Computed values

formula & case & theory & remark & net number of electrons transferred per unit area from the lower layer to the upper layer [×10¹² cm⁻²] \\
\hline
bilayer MoSSe with the Se–Se interface (S–Mo–Se/Se–Mo–S) and AbA BcB stacking & out-of-plane pressure of 8 GPa, stacking labeled bottom to top, anions in uppercase & r2SCAN+rVV10 & not checked against measurements & 3.91 \\